| Crystal | Space group | System | Functional | Result |
|---|---|---|---|---|
| Mg2ZrPt9 intermetallic | P4/mmm, #123 | neutral magnesium-on-platinum antisite (site 1 of 4), 24-atom supercell, elemental reference states | PBEsol | formation energy 0.55 eV |
| FePt3Ni4 intermetallic | Immm, #71 | (010) facet, t_film = 9.4 Å | r2SCAN | work function 5.11 eV |